DFT results

crystal & system & method & remark & log₁₀ of the rate coefficient in cm³ molecule⁻¹ s⁻¹ at 100 °C in the high-pressure limit & log₁₀ of the rate coefficient in cm³ molecule⁻¹ s⁻¹ at 200 °C in the high-pressure limit & log₁₀ of the rate coefficient in cm³ molecule⁻¹ s⁻¹ at 300 °C in the high-pressure limit & log₁₀ of the rate coefficient in cm³ molecule⁻¹ s⁻¹ at 400 °C in the high-pressure limit \\
\hline
the gas-phase ligand exchange MoF6 + Al(CH3)3 → Mo(CH3)F5 + Al(CH3)2F & - & transition-state theory with Eckart tunneling on ωB97M-V//ωB97X-D3(BJ) & not checked against measurements & -16.1 & -15.7 & -15.4 & -15.2 \\
gas-phase protolysis Ni(CH2CHCH2)Cp + N2H4 → Ni(NH2NH)Cp + CH3CHCH2 & - & transition-state theory with Eckart tunneling on PBE0-D3(BJ)//ωB97X-D3(BJ) & the same calculation in ωB97M-V missed its lab check on rates & -22.4 & -20.7 & -19.6 & -18.7 \\
WOF4 + CO → WF4 + CO2 (O transfer, gas phase) & - & transition-state theory with Eckart tunneling on r2SCAN-D4//ωB97X-D3(BJ) & the same calculation in ωB97M-V missed its lab check on rates; part of the path wasn't followed, so the barrier may be higher; a far lower saddle may exist & -32.4 & -28.4 & -25.8 & -23.9 \\
gas-phase protolysis Rh(EtCp)(CO)2 + HI → RhI(CO)2 + EtCpH & EtCpH: 1-ethylcyclopentadiene & transition-state theory with Eckart tunneling on PW6B95-D3(BJ)//ωB97X-D3(BJ) & the same calculation in ωB97M-V missed its lab check on rates & -23.7 & -21.6 & -20.2 & -19.2 \\
metathesis reaction SiF4 + Si2H6 → SiHF3 + SiH3SiH2F in the gas phase & - & transition-state theory with Eckart tunneling on PW6B95-D3(BJ)//ωB97X-D3(BJ) & not checked against measurements & -36.3 & -31.5 & -28.3 & -26.1 \\
gas-phase reaction MoO2I2 + HCl → MoO2ClI + HI & - & transition-state theory with Eckart tunneling on CCSD(T)//ωB97X-D3(BJ) & the same calculation in ωB97M-V missed its lab check on rates; its basis overbinds saddles with such heavy atoms, so the barrier is probably too low & -21.8 & -20.0 & -18.7 & -17.8 \\
the gas-phase reaction H2O + Si(OCH3)(OSiH3)3 → Si(OH)(OSiH3)3 + CH3OH & second reactant: a molecular model of a methoxy group; surface modeled: silica & transition-state theory with Eckart tunneling on PW6B95-D3(BJ)//ωB97X-D3(BJ) & not checked against measurements & -54.4 & -46.0 & -40.4 & -36.4 \\
metathesis reaction SiF4 + AlH3 → SiHF3 + AlH2F in the gas phase & - & transition-state theory with Eckart tunneling on CCSD(T)//ωB97X-D3(BJ) & not checked against measurements; overstated, as the saddle lies below the reactants & -13.4 & -13.3 & -13.2 & -13.1 \\